At the PBEsol level, AuGeBi (P3m1) shows a crystallographic density D_x of 11.45 g/cm3, a mean nearest-neighbor separation of 2.689 Å, a lattice parameter a of 4.269 Å, a unit cell dimension c of 4.399 Å and an average of the 3 shortest interatomic distances from the Ge site of 2.568 Å.